Calculated properties

With HSEsol, we obtain for NbNi2 (Fd-3m) (remark: without LO-TO splitting) an ω_max(Γ) of 398 cm^-1.
With BLYP, we obtain for CaPtLi2 (P4/mmm, #123) a c-axis resistivity–mean free path product of 14.40 10⁻¹⁶ Ω m².
Calculations on Mg4Au4GaHg3 (P-43m) with r²SCAN+rVV10 (remark: doubtful: it includes the strain energy of another functional's geometry) yield a formation energy from the elements of -0.30 eV/atom.
Calculations on MoW3 (P4/mmm, #123) with HSE06 hybrid DFT yield a formation energy from the elements of 0.00 eV/atom.
Calculations on LaCo2Ga (R-3m) with TPSS (remark: doubtful: it includes the strain energy of another functional's geometry) yield a formation energy from the elements of -0.22 eV/atom.
Calculations on HgSnS (P3m1) with DFT-LDA yield a volume per atom of 22.6 Å³ per atom.
With r²SCAN+D3(BJ), we obtain for BiSbAlS4Cl (Cm, #8) (lattice parameters set to BiSbAlS4Br values) an average nearest-neighbor distance of 2.531 Å and an average distance from the Cl site to its 14 nearest neighbors of 3.611 Å.
With SG4, we obtain for SrPtCuZn (R3m, #160) (+2.4% strain applied along the [1-100] axis) an electronic density of states near the Fermi level (within about 0.2 eV) of 0.399 states/eV per atom, an average band velocity magnitude at E_F of 6.137 10⁵ m/s, a total energy per atom referenced to zero strain of 3.899 meV atom⁻¹ and a uniaxial normal stress (compression negative) of 2.429 GPa.